Relaxed structures from a DFT study of Cu on Ga's site at the threading screw (c-type) dislocation in GaN (P63mc)

They can include metastable forms and reference structures, such as a clean host or a free molecule. Learned potentials proposed many of the starting structures, and made any amorphous part.

The defect in the dipole's cell (CuGa335N336, charge -2), relaxed in r2SCAN:
672
Lattice="17.5781 -19.2567 2.5678 20.6375 19.2567 -2.5087 0 0 10.3674" pbc="T T T"
N 15.381 13.301 -1.421
N 16.968 10.532 -1.349
N 23.316 10.557 -1.294
N 24.897 13.326 -1.286
N 20.142 10.548 -1.244
N 18.548 13.311 -1.206
N 21.723 13.321 -1.165
N 20.115 16.084 -0.966
N 23.292 16.091 -0.995
Ga 13.751 8.702 -0.926
Ga 26.531 8.713 -0.864
Ga 15.346 11.461 -0.819
Ga 15.346 5.951 -0.659
Ga 16.943 8.705 -0.688
Ga 23.338 8.719 -0.653
Ga 24.928 11.47 -0.722
Ga 24.942 5.968 -0.648
Ga 20.14 8.715 -0.594
Ga 18.536 11.462 -0.629
Ga 21.733 11.467 -0.596
Ga 16.929 14.222 -0.603
Ga 18.545 5.962 -0.504
Ga 21.742 5.972 -0.497
Ga 20.123 14.216 -0.474
Ga 23.319 14.22 -0.51
N 4.25 3.239 -0.253
Ga 16.956 3.213 -0.321
Ga 20.152 3.223 -0.267
Ga 23.347 3.235 -0.326
Ga 18.504 16.968 -0.274
Ga 21.696 16.966 -0.236
Ga 12.196 0.461 0.025
Ga 15.386 0.468 -0.001
Ga 18.571 0.471 0.013
Ga 21.744 0.482 0.023
Ga 24.891 0.515 0
N 32.882 3.271 -0.034
N 7.494 3.228 0.059
N 9.261 0.388 0.237
Ga 2.627 2.286 0.227
Ga 17.009 -2.284 0.33
Ga 23.389 -2.262 0.381
Ga 5.824 2.284 0.353
Ga 34.423 2.268 0.365
Ga 13.826 -2.284 0.489
N 9.05 5.947 0.5
N 31.205 5.985 0.508
Ga 26.569 -2.23 0.593
Cu 31.157 2.82 0.723
N 10.618 8.7 0.688
Ga 24.983 -5.015 0.774
N 8.948 -3.146 0.785
N 10.736 3.213 0.808
N 29.303 3.317 0.821
Ga 32.867 5.02 0.845
N 29.649 8.745 0.763
N 7.43 -5.927 0.931
Ga 12.243 -5.025 0.918
Ga 10.633 -2.246 0.946
Ga 9.047 2.384 0.873
Ga 7.391 5.03 0.871
N 12.22 5.942 0.97
N 28.016 6.022 0.971
N 13.792 8.694 1.03
Ga 26.568 -7.782 1.07
N 31.375 -3.157 1.087
Ga 8.985 7.779 1.145
N 26.469 8.753 1.09
N 15.391 11.438 1.134
Ga 10.649 -7.776 1.156
Ga 28.155 -4.991 1.162
N 24.894 11.503 1.233
N 5.813 -3.166 1.32
N 15.37 5.919 1.299
N 24.891 5.96 1.307
N 16.964 8.685 1.266
N 23.311 8.722 1.301
N 18.555 11.46 1.324
N 16.981 14.22 1.349
Ga 29.741 -7.782 1.426
Ga 9.062 -4.988 1.373
N 13.798 3.136 1.441
N 26.43 3.177 1.383
Ga 10.581 5.024 1.389
Ga 29.653 5.071 1.4
N 20.138 8.704 1.359
N 21.726 11.479 1.357
N 23.309 14.254 1.444
Ga 7.479 -7.777 1.514
N 34.515 -3.163 1.478
Ga 29.751 -2.154 1.485
N 18.55 5.932 1.451
N 21.726 5.947 1.457
Ga 12.163 7.788 1.53
N 20.141 14.235 1.479
Ga 31.327 -5.015 1.64
N 16.969 3.165 1.636
N 23.312 3.183 1.632
Ga 28.098 7.827 1.581
Ga 13.756 10.54 1.63
N 7.161 -0.373 1.667
N 28.222 0.368 1.698
N 20.146 3.178 1.689
Ga 26.517 10.574 1.734
N 18.557 16.996 1.678
N 21.717 17.002 1.718
Ga 5.875 -5.034 1.792
N 1.018 -0.409 1.842
N 4.161 -0.392 1.804
N 32.841 -0.329 1.8
Ga 15.346 7.784 1.834
Ga 15.368 13.264 1.81
Ga 7.394 -2.255 1.895
N 36.053 -0.402 1.889
Ga 28.081 2.306 1.906
Ga 13.751 5.028 1.868
Ga 26.524 5.051 1.851
Ga 24.929 7.809 1.87
Ga 16.949 10.529 1.88
Ga 23.332 10.559 1.935
Ga 24.925 13.32 1.943
N 29.535 -0.238 2.027
N 12.25 0.29 1.981
N 15.412 0.395 1.955
N 18.587 0.418 1.969
N 21.771 0.424 1.981
N 24.968 0.414 1.965
Ga 18.545 7.791 1.998
Ga 21.739 7.803 2.011
Ga 20.14 10.546 1.985
Ga 18.541 13.288 2.021
Ga 32.888 -2.247 2.085
Ga 12.229 2.22 2.057
Ga 16.95 5.042 2.1
Ga 23.338 5.056 2.103
Ga 21.731 13.302 2.064
N 18.614 -16.024 2.244
Ga 4.244 -2.281 2.187
N 2.618 2.351 2.183
Ga 20.146 5.05 2.172
Ga 23.318 16.058 2.232
N 15.407 -16.033 2.298
N 17.016 -2.336 2.285
N 20.207 -2.327 2.266
N 23.41 -2.326 2.341
Ga 8.803 0.342 2.311
Ga 15.38 2.289 2.322
Ga 24.927 2.315 2.308
N 5.803 2.378 2.302
N 34.425 2.367 2.332
Ga 20.123 16.045 2.261
N 13.837 -2.359 2.441
Ga 18.564 2.3 2.405
Ga 21.749 2.308 2.408
N 17.001 -13.288 2.502
N 20.211 -13.286 2.509
N 18.614 -5.069 2.489
N 21.811 -5.065 2.533
Ga 31.301 0.719 2.476
N 18.608 -10.548 2.608
N 17.013 -7.808 2.636
N 20.212 -7.807 2.618
N 15.419 -5.077 2.592
N 26.644 -2.347 2.574
Ga 2.591 0.461 2.583
Ga 5.712 0.472 2.585
Ga 34.445 0.464 2.641
Ga 37.636 0.455 2.648
N 13.798 -13.263 2.657
N 23.424 -13.292 2.69
N 15.407 -10.542 2.69
N 21.814 -10.548 2.683
N 25.008 -5.055 2.729
Ga 17.007 -0.452 2.707
Ga 20.187 -0.445 2.71
Ga 23.379 -0.433 2.736
Ga 26.59 -0.428 2.742
Ga 17.006 -16.976 2.79
N 13.813 -7.811 2.805
N 23.412 -7.804 2.751
Ga 13.845 -0.458 2.759
N 8.963 2.269 2.829
N 31.147 2.578 2.757
N 7.421 5.057 2.825
N 32.851 5.124 2.809
N 25.014 -10.555 2.912
N 12.198 -10.528 2.925
N 12.233 -5.087 2.871
N 10.68 -2.42 2.905
N 26.601 -7.804 3.025
Ga 18.619 -3.2 2.983
Ga 21.808 -3.189 3.015
Ga 4.196 3.209 2.973
Ga 15.403 -14.234 3.117
Ga 18.6 -14.225 3.055
Ga 21.789 -14.223 3.145
N 10.609 -7.765 3.113
N 28.203 -5.066 3.119
Ga 15.445 -3.209 3.074
Ga 10.715 -0.534 3.111
N 9.031 7.763 3.103
Ga 17.011 -11.476 3.238
Ga 20.198 -11.468 3.239
Ga 17.029 -5.96 3.21
Ga 20.21 -5.952 3.184
Ga 25.009 -3.166 3.179
Ga 32.846 3.236 3.227
Ga 15.431 -8.719 3.349
Ga 18.613 -8.715 3.259
Ga 21.797 -8.708 3.321
Ga 23.394 -5.942 3.306
N 9.01 -4.989 3.334
Ga 7.373 3.177 3.271
Ga 13.827 -11.466 3.396
Ga 23.382 -11.469 3.4
N 29.786 -7.802 3.384
Ga 13.853 -5.974 3.393
Ga 12.303 -3.24 3.373
N 29.933 -2.463 3.432
N 10.626 4.969 3.351
N 29.608 5.102 3.351
Ga 24.976 -8.712 3.531
N 7.431 -7.748 3.472
N 12.204 7.749 3.488
N 28.057 7.82 3.539
Ga 12.237 -8.706 3.584
Ga 26.563 -5.948 3.588
N 31.418 -5.088 3.59
N 13.792 10.523 3.586
Ga 10.645 -11.468 3.705
Ga 10.655 -5.934 3.739
N 5.845 -4.978 3.75
Ga 28.205 -3.221 3.668
Ga 8.977 5.924 3.724
Ga 31.286 5.955 3.731
N 26.484 10.574 3.69
N 27.937 2.251 3.847
N 13.796 4.984 3.826
N 26.462 5.047 3.812
N 15.378 7.76 3.79
N 24.895 7.804 3.826
N 16.969 10.528 3.834
N 15.386 13.289 3.761
Ga 9.062 -8.693 3.921
Ga 28.152 -8.711 3.856
N 7.429 -2.171 3.853
Ga 29.631 3.237 3.893
Ga 10.573 8.699 3.915
N 20.143 10.545 3.939
N 23.314 10.561 3.89
N 24.896 13.331 3.898
Ga 29.753 -5.96 4.004
Ga 9.078 -3.166 3.989
N 33.002 -2.265 4.028
N 12.241 2.178 4.002
Ga 10.563 3.137 4.001
N 18.555 7.776 3.951
N 21.727 7.792 3.965
Ga 29.702 8.722 3.989
N 18.556 13.3 3.974
N 21.726 13.319 4.019
N 4.256 -2.233 4.143
Ga 29.775 -0.647 4.063
N 16.967 5.01 4.055
N 20.14 5.025 4.126
N 23.305 5.038 4.057
Ga 7.476 -5.93 4.158
Ga 12.154 5.932 4.197
Ga 28.104 5.988 4.214
N 20.123 16.077 4.217
N 23.294 16.092 4.189
Ga 31.399 -3.288 4.335
N 15.382 2.247 4.276
N 24.866 2.281 4.261
Ga 13.751 8.7 4.258
Ga 26.519 8.734 4.323
N 18.557 2.265 4.359
N 21.724 2.274 4.362
Ga 15.348 11.453 4.365
Ga 5.893 -3.177 4.545
N 31.34 0.447 4.519
N 2.647 0.501 4.535
N 5.849 0.534 4.518
Ga 15.345 5.95 4.525
Ga 24.928 5.981 4.535
Ga 16.943 8.702 4.496
Ga 23.332 8.724 4.531
Ga 24.924 11.477 4.463
N 34.515 0.495 4.59
N 37.68 0.493 4.602
Ga 26.51 3.247 4.615
Ga 20.139 8.713 4.59
Ga 18.539 11.455 4.555
Ga 21.732 11.467 4.588
Ga 16.94 14.202 4.58
N 17.003 -16.914 4.748
Ga 34.523 -3.224 4.698
N 13.776 -0.507 4.715
N 16.976 -0.49 4.662
N 20.157 -0.483 4.664
N 23.311 -0.482 4.688
N 26.394 -0.497 4.7
Ga 13.743 3.2 4.663
Ga 18.544 5.962 4.68
Ga 21.737 5.974 4.686
Ga 20.127 14.211 4.71
Ga 23.319 14.222 4.674
N 18.599 -3.226 4.938
Ga 7.503 -0.405 4.906
Ga 28.016 0.504 4.906
N 4.25 3.239 4.931
Ga 16.954 3.213 4.863
Ga 20.146 3.223 4.918
Ga 23.327 3.239 4.864
Ga 18.513 16.954 4.911
Ga 21.699 16.965 4.947
N 18.604 -14.174 5.01
N 15.393 -3.23 5.031
N 21.803 -3.224 4.972
Ga 4.253 -0.45 5.037
Ga 32.892 -0.488 4.985
N 15.405 -14.172 5.075
N 21.8 -14.169 5.099
N 20.211 -5.965 5.138
N 25.01 -3.225 5.14
Ga 1.05 -0.46 5.07
Ga 36.078 -0.469 5.115
N 10.464 -0.404 5.092
N 17.007 -11.439 5.193
N 20.208 -11.439 5.192
N 18.61 -8.703 5.213
N 17.007 -5.964 5.164
Ga 12.197 0.462 5.209
Ga 15.385 0.468 5.182
Ga 18.57 0.47 5.197
Ga 21.743 0.481 5.207
Ga 24.889 0.509 5.184
N 7.494 3.228 5.242
N 32.85 3.24 5.182
N 15.408 -8.697 5.303
N 21.814 -8.707 5.276
N 13.797 -5.958 5.35
N 23.416 -5.968 5.262
N 12.168 -3.203 5.336
N 23.409 -11.453 5.354
N 13.809 -11.424 5.351
N 9.261 0.389 5.421
Ga 2.629 2.287 5.41
Ga 15.397 -16.059 5.517
Ga 18.591 -16.053 5.472
N 12.2 -8.692 5.541
N 25.013 -8.724 5.487
N 26.613 -5.97 5.547
Ga 17.009 -2.283 5.514
Ga 20.198 -2.278 5.494
Ga 5.825 2.284 5.537
Ga 34.465 2.265 5.545
N 28.234 -3.197 5.622
Ga 23.386 -2.264 5.565
Ga 17.004 -13.306 5.729
Ga 20.188 -13.299 5.737
N 10.606 -11.442 5.663
N 10.591 -5.93 5.698
Ga 18.613 -5.034 5.719
Ga 13.826 -2.283 5.673
N 9.05 5.945 5.684
N 31.232 5.965 5.691
Ga 18.605 -10.547 5.837
N 28.198 -8.733 5.814
Ga 20.204 -7.788 5.848
Ga 15.427 -5.038 5.822
Ga 21.8 -5.028 5.762
Ga 26.566 -2.237 5.778
Ga 31.287 2.219 5.768
N 29.59 3.2 5.847
Ga 13.829 -13.292 5.884
Ga 23.373 -13.305 5.915
Ga 15.424 -10.544 5.921
Ga 21.791 -10.545 5.911
N 9.019 -8.689 5.878
Ga 17.02 -7.79 5.866
N 10.618 8.696 5.872
N 29.659 8.731 5.946
Ga 13.833 -7.791 6.036
Ga 23.39 -7.787 5.98
N 29.794 -5.961 5.961
Ga 24.982 -5.018 5.956
N 8.948 -3.144 5.968
N 10.737 3.212 5.992
Ga 32.875 5.009 6.047
Ga 24.976 -10.556 6.139
N 7.43 -5.921 6.115
Ga 12.244 -5.023 6.102
Ga 10.634 -2.244 6.129
Ga 9.048 2.384 6.057
Ga 7.391 5.03 6.055
Ga 12.237 -10.542 6.153
N 12.221 5.941 6.153
N 28.077 5.958 6.168
N 13.792 8.691 6.214
Ga 10.65 -7.77 6.34
Ga 26.566 -7.787 6.252
Ga 28.148 -5.009 6.343
N 31.397 -3.183 6.262
Ga 8.984 7.777 6.329
N 26.49 8.728 6.279
N 15.394 11.429 6.319
N 24.902 11.494 6.419
N 5.814 -3.164 6.504
N 15.372 5.917 6.483
N 24.913 5.947 6.491
N 16.967 8.68 6.45
N 20.143 8.699 6.544
N 23.319 8.715 6.486
N 18.561 11.451 6.508
N 21.73 11.475 6.542
N 16.992 14.198 6.533
Ga 29.742 -7.787 6.611
Ga 9.063 -4.985 6.557
N 34.542 -3.195 6.65
Ga 29.724 -2.237 6.642
N 13.8 3.136 6.625
N 26.522 3.159 6.571
Ga 10.581 5.023 6.573
Ga 29.727 4.978 6.554
N 18.554 5.929 6.636
N 21.735 5.942 6.641
N 23.312 14.25 6.628
Ga 7.477 -7.77 6.698
Ga 12.163 7.786 6.714
N 20.145 14.23 6.664
Ga 31.332 -5.029 6.832
N 16.973 3.164 6.821
N 23.34 3.179 6.819
Ga 28.122 7.789 6.766
Ga 13.757 10.537 6.814
N 7.163 -0.372 6.851
N 32.924 -0.418 6.937
N 28.228 0.348 6.867
N 20.156 3.177 6.874
Ga 26.525 10.559 6.918
N 18.556 16.987 6.865
N 21.718 17 6.902
Ga 5.875 -5.032 6.976
N 1.026 -0.411 7.026
N 4.165 -0.391 6.988
Ga 26.548 5.037 7.041
Ga 15.348 7.782 7.018
Ga 15.371 13.255 6.993
Ga 7.395 -2.254 7.078
N 36.079 -0.419 7.073
N 15.413 0.395 7.139
N 24.977 0.408 7.146
Ga 28.204 2.293 7.069
Ga 13.752 5.027 7.052
Ga 24.939 7.799 7.055
Ga 16.952 10.525 7.064
Ga 23.337 10.553 7.119
Ga 24.929 13.315 7.126
N 29.506 -0.335 7.171
N 12.25 0.289 7.165
N 18.588 0.418 7.153
N 21.774 0.424 7.164
Ga 12.23 2.219 7.242
Ga 18.548 7.788 7.182
Ga 21.745 7.799 7.196
Ga 20.144 10.541 7.17
Ga 18.548 13.278 7.207
Ga 21.734 13.299 7.248
Ga 32.922 -2.305 7.271
Ga 16.953 5.041 7.285
Ga 23.35 5.053 7.289
N 18.617 -16.022 7.427
Ga 4.245 -2.28 7.371
N 2.623 2.35 7.367
Ga 20.152 5.049 7.356
Ga 20.124 16.043 7.445
Ga 23.319 16.056 7.416
N 15.414 -16.021 7.473
N 17.016 -2.336 7.469
N 20.207 -2.326 7.45
N 23.407 -2.325 7.525
Ga 8.805 0.343 7.495
Ga 15.383 2.288 7.506
Ga 24.969 2.31 7.488
N 34.47 2.334 7.499
N 5.806 2.378 7.486
N 13.837 -2.36 7.625
Ga 18.569 2.3 7.589
Ga 21.764 2.307 7.593
N 17.004 -13.286 7.685
N 20.213 -13.285 7.692
N 18.613 -5.07 7.673
N 21.808 -5.065 7.717
N 31.306 2.328 7.727
N 13.798 -13.28 7.842
N 18.609 -10.548 7.791
N 17.011 -7.81 7.82
N 20.211 -7.807 7.802
N 15.419 -5.078 7.776
N 26.638 -2.353 7.757
Ga 34.469 0.433 7.822
Ga 2.595 0.461 7.767
Ga 5.713 0.472 7.769
Ga 31.383 0.454 7.781
Ga 37.646 0.451 7.832
N 23.423 -13.294 7.873
N 15.406 -10.547 7.875
N 21.814 -10.549 7.866
N 23.41 -7.806 7.935
N 25.003 -5.059 7.912
Ga 13.846 -0.459 7.943
Ga 17.008 -0.452 7.891
Ga 20.189 -0.444 7.893
Ga 23.384 -0.431 7.92
Ga 26.6 -0.431 7.931
Ga 17.012 -16.974 7.972
N 13.813 -7.813 7.99
N 8.964 2.27 8.014
N 7.421 5.058 8.009
N 32.843 5.075 7.992
N 25.012 -10.56 8.095
N 12.199 -10.535 8.11
N 12.233 -5.089 8.055
N 10.68 -2.421 8.089
Ga 18.602 -14.224 8.24
N 26.594 -7.818 8.207
Ga 18.618 -3.2 8.167
Ga 21.806 -3.189 8.2
Ga 4.198 3.21 8.157
Ga 15.412 -14.232 8.308
Ga 21.789 -14.223 8.329
N 10.61 -7.77 8.298
N 28.18 -5.106 8.299
Ga 15.445 -3.21 8.258
Ga 10.715 -0.535 8.296
N 9.031 7.764 8.287
Ga 17.013 -11.475 8.423
Ga 20.198 -11.469 8.423
Ga 18.612 -8.715 8.443
Ga 17.028 -5.961 8.394
Ga 20.209 -5.952 8.368
Ga 25.003 -3.169 8.362
Ga 32.861 3.164 8.408
Ga 15.43 -8.722 8.534
Ga 21.795 -8.709 8.505
Ga 23.39 -5.944 8.49
N 9.011 -4.991 8.518
Ga 7.375 3.178 8.455
N 10.627 4.97 8.535
N 29.644 4.959 8.52
Ga 13.826 -11.475 8.581
Ga 23.38 -11.472 8.584
N 29.784 -7.811 8.568
Ga 13.853 -5.976 8.577
Ga 12.302 -3.241 8.557
N 29.889 -2.602 8.554
Ga 24.97 -8.719 8.716
N 7.435 -7.755 8.656
N 12.205 7.75 8.672
N 28.074 7.777 8.72
Ga 12.238 -8.712 8.768
Ga 26.547 -5.969 8.776
N 31.42 -5.11 8.779
N 13.792 10.526 8.771
Ga 10.651 -11.484 8.891
Ga 10.655 -5.938 8.923
N 5.847 -4.981 8.934
Ga 28.167 -3.27 8.856
Ga 8.978 5.925 8.908
Ga 31.278 5.912 8.915
N 26.49 10.558 8.873
Ga 28.15 -8.716 9.04
N 7.43 -2.172 9.037
N 28.021 2.211 9.02
N 13.796 4.985 9.01
N 26.475 5.02 8.994
N 15.378 7.762 8.974
N 24.902 7.792 9.009
Ga 9.064 -8.703 9.105
N 18.555 7.777 9.135
N 21.729 7.791 9.149
Ga 10.573 8.701 9.099
Ga 29.749 -5.968 9.185
Ga 9.078 -3.168 9.173
N 33.017 -2.328 9.209
Ga 29.687 -0.809 9.193
N 12.242 2.178 9.186
Ga 10.564 3.138 9.185
N 16.968 5.011 9.239
N 23.312 5.035 9.241
Ga 29.704 8.706 9.173
Ga 7.478 -5.935 9.342
N 4.256 -2.234 9.327
Ga 29.75 3.108 9.255
N 20.143 5.026 9.309
N 24.894 2.278 9.434
Ga 12.154 5.933 9.38
Ga 28.135 5.928 9.386
Ga 31.389 -3.295 9.512
N 15.383 2.247 9.46
N 18.56 2.265 9.543
N 21.734 2.275 9.545
N 31.258 0.111 9.614
Ga 5.893 -3.179 9.728
N 2.644 0.5 9.72
N 5.848 0.533 9.702
N 16.977 -0.49 9.845
N 20.157 -0.482 9.847
N 34.483 0.476 9.779
N 37.67 0.489 9.787
Ga 13.744 3.2 9.847
Ga 26.567 3.221 9.794
N 17.015 -16.918 9.929
Ga 34.528 -3.246 9.885
N 13.776 -0.507 9.899
N 23.312 -0.48 9.872
N 26.392 -0.493 9.892
N 18.6 -3.226 10.122
Ga 7.502 -0.406 10.089
Ga 28.049 0.467 10.099
N 18.605 -14.175 10.195
N 15.393 -3.231 10.214
N 21.804 -3.224 10.156
Ga 4.251 -0.451 10.221
Ga 32.864 -0.509 10.189
N 15.405 -14.182 10.263
N 21.801 -14.168 10.283
N 17.006 -5.966 10.348
N 20.212 -5.965 10.322
N 25.013 -3.224 10.323
Ga 1.045 -0.461 10.254
Ga 36.062 -0.47 10.296
N 10.463 -0.405 10.276
N 17.006 -11.442 10.377
N 20.208 -11.439 10.376
N 18.61 -8.704 10.397
N 23.417 -5.967 10.447
N 23.409 -11.452 10.538
N 13.804 -11.442 10.534
N 15.405 -8.703 10.487
N 21.814 -8.707 10.46
N 13.796 -5.962 10.534
N 12.168 -3.205 10.52
Ga 15.409 -16.07 10.709
Ga 18.596 -16.054 10.656
N 12.198 -8.703 10.725
N 25.014 -8.722 10.673
N 26.616 -5.965 10.735
Ga 20.199 -2.278 10.677
N 10.604 -11.473 10.848
N 28.245 -3.175 10.821
Ga 17.002 -13.308 10.915
Ga 20.188 -13.299 10.921
N 10.591 -5.935 10.882
Ga 18.612 -5.035 10.903
Ga 21.8 -5.028 10.946
Ga 18.603 -10.548 11.022
N 28.198 -8.731 10.998
Ga 17.017 -7.793 11.05
Ga 20.204 -7.788 11.031
Ga 15.426 -5.04 11.006
Ga 13.816 -13.315 11.07
Ga 23.373 -13.304 11.1
Ga 15.418 -10.552 11.104
Ga 21.79 -10.545 11.095
N 9.02 -8.702 11.061
N 29.792 -5.957 11.144
Ga 13.83 -7.796 11.219
Ga 23.39 -7.786 11.164
Ga 12.232 -10.558 11.336
Ga 24.977 -10.555 11.324
